TlCd₅O(OH)₆F₅ in Pm, No. 6
functional: r2SCAN+rVV10
formation energy per atom: -1.58 eV atom⁻¹

Y₂VMoO₆ in R3, No. 146
functional: r2SCAN+U
magnetic moment per atom: 0.00 μB/atom